Calculations on the ordered CdTe0.5Se0.25S0.25(110) surface [#121] with r2SCAN+rVV10 yield a surface formation energy of 0.41 J m⁻².
With r2SCAN+rVV10, we obtain for the ordered CdSn0.5Si0.5P2(101) surface [#82] a surface formation energy of 0.93 J m⁻².